Task: estimate the r2SCAN+U result for KCrF3 (P3121).
Answer: conduction-band-edge exchange splitting ΔE_ex 0.91 eV

Task: estimate the r2SCAN result for As₂NiO₆ (P3̄1m, No. 162).
Answer: conduction-band-edge exchange splitting ΔE_ex 0.00 eV